compound & space group & case & method & remark & result \\
\hline
RePd8 & I4/mmm, no. 139 & - & HSEsol & - & theoretical bandgap 0.00 eV \\
CaClI & C2/m & at 1.5 GPa & PBEsol+D3 & without LO-TO splitting & highest-frequency Γ mode without LO–TO splitting 258 cm⁻¹ \\
SnTiSSe3 & P3m1, no. 156 & - & DFT-LDA & doubtful: it includes the strain energy of another functional's geometry & enthalpy of formation -0.74 eV per atom \\
Au2GaSb & R-3m & - & DFT (r2SCAN) & - & calculated density 11.63 g/cm3; average nearest-neighbor distance 2.712 Å; length of lattice vector a 4.031 Å; cell length c 17.82 Å; avg. NN distance at the Ga site (6 neighbors) 2.658 Å \\